Calculated properties

r²SCAN run on La2Ni2In(211) slab (space group P4/mbm, #127), no spin finished: work function φ = 3.13 eV
r²SCAN run on K4Hf5O12 (space group P-3m1, #164) finished: crystal density = 6.85 g/cm^3, energy above the lowest-energy combination of other phases = -21 meV atom⁻¹, atomisation energy per atom = 6.54 eV atom⁻¹
HSE run on PrZnSbO (space group P4/nmm) finished: crystal density = 6.73 g/cm^3, energy above the lowest-energy combination of other phases = -66 meV atom⁻¹
r²SCAN run on Sc2Mn3Ir (space group C2/m), (010) surface finished: work function φ = 3.72 eV
r²SCAN run on Ca2InN (space group Cmcm, #63), neutral In vacancy defect (Vac_In), In-rich finished: energy of formation = 1.37 eV
GGA-PBEsol run on Sc31ZrAg32 (space group Im-3m, #229) finished: enthalpy of formation = -0.30 eV atom⁻¹
an optimally tuned hybrid (PBE-based, with a spin-orbit correction) run on Hf3GeO8 (space group I-42m, #121) finished: calculated difference between the minimum direct gap and the fundamental gap with the optimally tuned hybrid functional = 0.13 eV
r2SCAN+rVV10 run on Li2BaAu3(110) slab (space group Cmcm, #63) finished: surface energy σ = 0.73 J m⁻²